DFT results

[DD-RSH-CAM] cristobalite-like GeSe2 (No. 122), Al on the Ge site (remark: a lower state may be missing; this method missed its lab check): charge-state transition level (-/+) referenced to the VBM = 0.48 eV, charge-state transition level (-/+) under the CBM = 2.39 eV
[RPBE on rescaled r2SCAN geometries] Si2W (No. 139), freestanding 0.23 nm thick membrane with (110) surface orientation, made, 1 monolayer, 300 K, transport along [1-1-1] (remark: not checked against measurements): width-normalized ballistic conductance at ΔEF = -0.2 eV = 4.60 G₀/nm, width-normalized ballistic conductance at ΔEF = -0.1 eV = 4.85 G₀/nm, width-normalized ballistic conductance at ΔEF = +0.1 eV = 4.85 G₀/nm, width-normalized ballistic conductance at ΔEF = +0.2 eV = 4.51 G₀/nm
[r2SCAN on r2SCAN+rVV10 geometries] MgSiO3 glass, reaction Si-O + H2O → Si-OH + H-O of one molecule with one Si-O bond, for one representative 1.62 Å Si–O bond, attacked Si coordinated by 4 O, leaving O by 2 Si, Si–O–Si angle 122° (remark: barely checked against measurements; a learned potential made the glass; other bonds change too; probably about 0.2 eV too low, to judge by coupled cluster on molecules; the search is unsure in glasses with a metal; the highest of 2 saddles; includes the molecule's move from another atom, where it may react more easily; the attacked bond doesn't fully break): Ea (from the molecule's lowest state next to the bond) = 1.71 eV
[transition-state theory on RPBE//r2SCAN+rVV10] Cl-terminated Si(100)-(2×1) (one Cl per dimer atom), etch step (*Si)2(*SiCl)SiCl + MeOH(g) → (*Si)2(*SiCl)Si(OCH3) + HCl(g) (MeOH replacing Cl), simulation box with 1.18 nm² in-plane area (remark: r2SCAN+rVV10 missed its lab check on barriers): log10 reaction rate (s⁻¹ per free site, from gas, 1 Torr, 25 °C) = -24.5, log10 reaction rate (s⁻¹ per free site, from gas, 1 Torr, 250 °C) = -13.5, log10 reaction rate (s⁻¹ per free site, from gas, 1 Torr, 600 °C) = -7.6
[r2SCAN+rVV10//rev-vdW-DF2] reaction CH2CHCH* + O* → CH2CCH* + OH* on the Cu(111) surface (remark: not checked against measurements): energy change of the surface reaction, each species adsorbed on its own = -0.18 eV
[PBEsol] cluster of 5 Au atoms on the bare ZrN(100) surface, non-reacted adsorption configuration (remark: the same calculation in r2SCAN+rVV10 missed its lab check; a larger cell may hold a lower, longer shape): energy of the heaped or upright form less the flat-lying form = 0.71 eV
[rev-vdW-DF2] reaction C2H2* + O* → CHC* + OH* on the Ni(111) surface: C–H distance in the transition state, breaking bond = 1.42 Å, H···O distance in the TS geometry (bond making) = 1.26 Å, imaginary frequency of the transition state (magnitude, rigid slab) = 1672 cm-1, net Bader charge of the adsorbate at the transition state = -1.28 e, ZPVE correction to the forward barrier height = -0.16 eV
[transition-state theory on RPBE] a single Ag adatom at an A step (with a square microfacet) of Co(0001) (remark: the same calculation in r2SCAN+rVV10 missed its lab check on barriers; the prefactor is assumed, and may be tenfold off): per-path rate constant for interlayer exchange down the step at 25 °C = 0.22 s⁻¹, per-path rate constant for interlayer exchange down the step at 100 °C = 75 s⁻¹, per-path rate constant for interlayer exchange down the step at 250 °C = 57000 s⁻¹, per-path rate constant for interlayer exchange down the step at 400 °C = 2.2e+06 s⁻¹
[r²SCAN] NTi (No. 225), under uniaxial tension along [100], all other stress components relaxed: true axial stress σt under 1% tensile strain = 5.51 GPa, true axial stress σt under 2.5% tensile strain = 12.5 GPa, true axial stress σt under 5% tensile strain = 21.5 GPa, true axial stress σt under 7.5% tensile strain = 28.0 GPa
[transition-state theory on HSE06-D3(BJ)//r2SCAN+rVV10 with a ωB97M-V cluster correction] a-SiO2 (4.1 OH/nm²), etch step (*O)3SiF + ClF3(g) → (*O)2SiF2 + *OClF2 (ClF3 breaking the Si-O back bond), central Si with r(Si–F) = 1.59 Å and r(Si–O) = 1.60, 1.61, 1.63 Å before reaction, scissile bond 1.63 Å, A_cell = 1.45 nm² (remark: r2SCAN+rVV10 missed its lab check on barriers; a lower path may exist; one patch of a glass that a learned potential made; one site of one small amorphous model; the reference surface relaxed to a lower form; the surface is metastable, as it has a lower form): log10 reaction rate (s⁻¹ per free site, from gas, 1 Torr, 25 °C) = -7.8, log10 reaction rate (s⁻¹ per free site, from gas, 1 Torr, 250 °C) = -4.2, log10 reaction rate (s⁻¹ per free site, from gas, 1 Torr, 600 °C) = -2.1, log10 of the rate constant in s⁻¹ for passage from the adsorbed state through the TS at 25 °C = -4.8, log10 of the rate constant in s⁻¹ for passage from the adsorbed state through the TS at 250 °C = 2.5, log10 of the rate constant in s⁻¹ for passage from the adsorbed state through the TS at 600 °C = 6.4
[ωB97M-V//ωB97X-D3(BJ)] gas-phase ion-pair formation e⁻ + RhMe → Rh⁺ + CH3⁻ + e⁻ (remark: not checked against measurements; a ground state's spin is unsure; an atom's spin-orbit lowering may be too small): 0 K thermochemical threshold energy = 9.50 eV
[r²SCAN] CSi (No. 186), polytype 4H, shear plane (10-11), shear direction [-12-10], other σij = 0: frequency of the softest non-translational phonon mode in a small supercell under 28% shear strain (negative values denote imaginary modes) = 3.05 THz
[DD-PBE0 + transition-state theory with r2SCAN prefactors] V_O in a-In-Ga-Zn-O (In:Ga:Zn = 3:1:2), structure 6, 168 atoms per cell (remark: a learned potential made the glass; not checked against measurements; corrected for the glass's own relaxation; a lower path may be missing): activation energy Ea for diffusion of the defect with charge +2 between 100 and 400 °C = 1.44 eV, log₁₀(D₀ / cm² s⁻¹) for charge state +2, 100–400 °C = -1.1
[ωB97M-V//ωB97X-D3(BJ)] gaseous MoF4(OH), name: tetrafluoro(hydroxo)molybdenum (remark: a structure keeps a stray imaginary mode): energy change on structural relaxation of the cation after vertical ionization = -0.54 eV
[PBEsol] AlAu (No. 11), aluminum atoms randomly occupying gold lattice sites, c = 6.0/100 per lattice site, or 12% relative to Au sites only (remark: the perfect host distorts too; a cell changed shape, which a film might not allow): smallest nearest-neighbour separation between gold atoms = 2.81 Å, minimum Au–Al nearest-neighbor distance = 2.48 Å, smallest nearest-neighbour separation between aluminum atoms = 2.59 Å
[LDA] Gd-doped tetragonal (P42/nmc) ZrO2 with Gd on 6.25% of cation sites and compensating vacancies on 1.56% of O sites, -1% biaxial strain relative to the polar phase's (001) plane, lowest-energy orientation for this phase, one Zr30Gd2O63 SQS cell (remark: the same calculation in r2SCAN+rVV10 missed its lab check): ⟨ε^S⟩, static relative permittivity = 36.2, clamped static out-of-plane κ for a fourfold axis lying in the film plane = 43.4, lowest principal clamped static permittivity ε^S = 22.6, intermediate principal static dielectric constant at constant strain = 40.7, highest principal static relative permittivity at constant strain = 45.4